Calculated properties

ordered InSe0.5S0.5 (space group R3m, No. 160), two-dimensional (2D) nanosheet, 4 monolayers
functional: DFT-LDA
remark: doubtful
valence band maximum below the vacuum level: 5.6 eV

Pb4GeSeTe4 (space group R3m, No. 160), (11-20)-oriented surface, 8.8 Å thin film
functional: GGA-PBEsol
valence band maximum below the vacuum level: 4.7 eV